Simulation summary

When HfTaOs4Al2 (P4/mmm) is calculated with r²SCAN, the magnetic moment per atom is 0.0 μ_B/atom.
We ran r²SCAN on TiMo (Pm3̄m) and found that its magnetic moment per atom is 0.0 μ_B/atom.